With r²SCAN+rVV10, we obtain for PdC10N2H8Br2Cl2 in P-1 an electrons per atom (filled shells, C 2p) of 2.8, a band centre from the valence band top (filled shells, C 2p) of -5.30 eV, an electrons per atom (filled shells, Br 4p) of 5.0, a band centre from the valence band top (filled shells, Br 4p) of -2.48 eV, an electrons per atom (filled shells, Cl 3p) of 5.5 and a band centre from the valence band top (filled shells, Cl 3p) of -1.64 eV.